First-principles data

With HISS, we obtain for an oxygen vacancy near the a-Al2O3/β-Ga2O3(-201) interface (at a depth of 5.0 Å in amorphous Al2O3 from interface 1) (remark: one site in one model; shallow levels aren't counted; a lower structure may be missing) a favoured charge state q at EF = E_VBM of β-Ga2O3 of 2 e and a stable charge state at EF = CBM of β-Ga2O3 of 0.00 e.